DFT results

Task: estimate the r2SCAN on HSE06 geometries result for interstitial Re in diamond cubic Si (Fd-3m) (charge 0, spin 1/2, about D2 symmetry) (remark: sensitive to the k-mesh).
Answer: net spin on all the Re atoms 0.27 electrons and net spin on all the Si atoms 0.73 electrons